First-principles data

r2SCAN+rVV10 gives Mg$_2$ZnIn (Cmmm) a ΔE$_f$ of -0.05 eV atom⁻¹. DFT-r2SCAN gives Ca3SeC3 (Cmmm) (+1.5% uniaxial strain along [010]) a lowest Γ-point phonon frequency excluding acoustic modes (imaginary reported as negative) of 61.02 cm-1. PET-OMAD-S+D3(BJ) (machine-learned potential) gives Ca$_5$AsP$_7$ (Cm) a volume of 21.1 Å³/atom. DFT-HSE06 gives Li$_3$NbO$_4$ (I4/mmm) (at a pressure of 6 GPa) a theoretical minimum direct band gap of 2.722 eV.